Calculated properties

Crystal; Space group; Functional; Result
HgMn2SnCl8; No. 10; r2SCAN+U+rVV10; "field gradient Vzz (Mn) -1.04 ×10²¹ V/m²; field gradient's asymmetry (Mn) 0.54; quadrupole coupling size (Mn) 8.32 MHz; highest NQR line (Mn) 2.37 MHz; field gradient Vzz (Sn) 2.20 ×10²¹ V/m²; field gradient's asymmetry (Sn) 0.77"
HfZr9Zn2; P4/mmm; r²SCAN; "mean Bader charge (Hf) -0.33 e; mean Bader charge (Zr) 0.34 e; mean Bader charge (Zn) -1.35 e"
Tb12Re5C15; No. 189; r²SCAN; "mean Bader charge (Tb) 1.71 e; mean Bader charge (Re) 0.27 e; mean Bader charge (C) -1.46 e"
Bi2N2Se3; No. 2; r2SCAN+rVV10; volume 28 Å³/atom